Simulation summary

Q: What does rev-vdW-DF2 give for COOH on the DMBD-covered Ru(0001) surface (1.3 DMBD nm⁻²) (1.59 nm² cell, dmbd: 2,3-dimethylbutadiene)?
A: The shortest O–Ru bond length between adsorbate and surface is 2.18 Å, the shortest C–Ru bond length between adsorbate and surface is 2.02 Å, the longest O-C bond length in the adsorbate is 1.35 Å and the oxygen–hydrogen bond length in the adsorbate is 0.98 Å.